Computed values

compound; symmetry; system; method; result
Sr2PbO4-type Cd2SnO4; -; -; r²SCANh; ε_s 13
B3 Mn5; I4/mcm; -; r²SCAN; E_form -0.3 eV/atom
O1 Ti2 Zn1; Cmcm; -; r²SCAN, from the optical spectrum; intraband plasma energy ħω_p 2.38 eV
Au2 Sc7 Te2; Imm2; -; r²SCAN; "volumetric mass density 6.31 g/cc; formation energy ΔE_cp relative to the most competing phases 27 meV/atom; cohesion energy 4.46 eV/atom; N(E_F) 0.79 per eV per atom"
HfTa2AlC2; P63/mmc; -; r²SCAN; "G 155 GPa; modulus of elasticity in tension 375 GPa"
Ge1 Zr3; P4_2/n; -; r²SCAN; atomic volume 21 Å³ per atom
In1 S3 Sc1; I4_1/amd; -; r²SCAN; ε_elec from r2SCAN 6.30
Ca1 Ge2 Ni2; I4/mmm; -; a learned potential, quasi-harmonic to first order, on a structure that the potential relaxed and DFT didn't; "α_L (directional avg., 300 K, ML potential) 14.3 ppm/°C; thermodynamic Grüneisen parameter at 300 K computed with a machine-learned interatomic potential 1.69; α_V K_T (300 K, ML potential) 4.00 MPa/K; linear thermal expansion coefficient along the a axis at 300 K from a machine-learning potential 22.1 ppm/°C; α_b (300 K, MLIP) 22.1 ppm/°C; linear thermal expansion coefficient α_c at 300 K calculated with a machine learning interatomic potential -1.1 ppm/°C"
Cu1 Ge1 Nb1; P4/nmm; -; r²SCAN; E_form -0.3 eV/atom
Br4 Ca1 Li2; Cmmm; -; r²SCAN; atomic volume 26 Å³ per atom
Bi2 Fe1; I4/mcm; -; r²SCAN; bulk elastic modulus 67 GPa
F1 Li2 Ni1 O2; C2/m; -; r²SCAN+U; E_form -2.1 eV/atom
K2 O7 Zn6; Pnnm; (010) face; r²SCAN; ionization potential 5.1 eV
B2 GdRh; -; -; r²SCAN; "attenuation length at a wavelength of 30.4 nm from time-dependent DFT 17.8 nm; attenuation length at a wavelength of 58.4 nm from time-dependent DFT 13.9 nm; reflectance at a wavelength of 30.4 nm from time-dependent density functional theory 1.54 %; reflectance at a wavelength of 58.4 nm from time-dependent density functional theory 2.7 %"
Cl1 Mo1 O4 Tb1; C2/m; -; HSE06; atomic volume 17 Å³ per atom
O20 Sn9 Ti1; C2/m; -; r²SCAN; largest principal value of the r2SCAN BTE lattice thermal conductivity tensor at 300 K 28.08 W m-1 K-1